Compound & Space group & Theory & Remark & E$_{mix}$ (ref. LiNbO$_{3}$ and NaNbO$_{3}$, both R$\bar{3}$) [meV per atom] \\
\hline
NaLiNb$_{2}$O$_{6}$ & R3 & HSE06 & doubtful: it includes the strain energy of another functional's geometry & 9.432 \\